Q: What does PBEsol give for a Cr atom occupying a Mo lattice site in MoLa2O6 [P21/c] (1 in 4)?
A: The substitution energy is 2.05 eV.

Q: What does r²SCAN+rVV10 give for the (10-10) face of Ni3Pd3Ge2Si [P-62m] (16.1 Å film)?
A: The density of electronic states g(E) within roughly 0.2 eV on either side of the Fermi level is 0.332 states/eV per atom.